With PBEsol, we obtain for an ultrathin sheet of Hf$_{2}$ZrSe$_{6}$ (+3% in-plane biaxial strain) an ionization energy of 5.77 eV. Calculations on an ultrathin sheet of BiSbSeTe$_{2}$ with LDA yield an ionization energy of 5.29 eV. With PBEsol, we obtain for an ultrathin sheet of PbSnNF (-2.4% in-plane biaxial strain) (remark: doubtful) an ionization energy of 5.25 eV. With HSE06, we obtain for an ultrathin sheet of W$_{3}$S$_{4}$Se$_{2}$ (+4.5% in-plane biaxial strain) (remark: doubtful) an ionization energy of 5.51 eV. With r2SCAN, we obtain for a sheet of MgO an ionization energy of 5.19 eV. Calculations on an ultrathin sheet of Na$_{2}$H$_{6}$SnS$_{6}$ with PBEsol yield an ionization energy of 5.66 eV. With r2SCAN, we obtain for an ultrathin sheet of Sb$_{2}$Se$_{2}$Te (in-plane uniaxial ε = +1.5%, ⊥ shortest lattice translation) an ionization energy of 5.66 eV. With HSE06@PBE, we obtain for an ultrathin sheet of Bi$_{2}$Sb$_{4}$Se$_{6}$Te$_{3}$ (-2.4% in-plane biaxial strain) an ionization energy of 5.73 eV. With LDA, we obtain for an ultrathin sheet of ordered GeS$_{0.5}$Se$_{0.5}$ (-1.2% in-plane biaxial strain) an ionization energy of 4.28 eV. With HSE06@PBE, we obtain for an ultrathin sheet of ordered As$_{2}$S$_{0.5}$Se$_{2.5}$ an ionization energy of 5.51 eV. With PBE, we obtain for an ultrathin sheet of GeSb$_{2}$S$_{4}$ (remark: doubtful) an ionization energy of 6.01 eV. Calculations on a sheet of InGaS2 with r²SCAN+D3(BJ) (remark: doubtful) yield an ionization energy of 6.80 eV.